Within LC-ωPBE-D3(BJ)/SMD//B3LYP-D4, Ge–H bond cleavage by F⁻ in the germanium cluster model GeH(GeH3)2–H in aqueous solution (reactants plus 3 explicit H2O, etchant conc. 1 M, direct non-adduct route) (remark: this method missed its lab check) is found to have a Gibbs energy change ΔG for forming the prereaction complex from the separated reactants at 25 °C of 33.6 kJ mol⁻¹, an activation free energy ΔG‡ for Ge–H scission with Ge–F bond formation and H transfer at 25 °C (referenced to infinitely separated reactants) of 180.6 kJ mol⁻¹ and a ΔG(separated reactants → product complex) at 25 °C of 63.3 kJ mol⁻¹.
Within optB88-vdW//rev-vdW-DF2, the reaction of adsorbed BF with adsorbed H to form adsorbed HF and adsorbed B on molybdenum (321) (remark: not checked against measurements) is found to have a reaction energy relative to isolated adsorbed species, without coadsorbate interactions of 1.72 eV.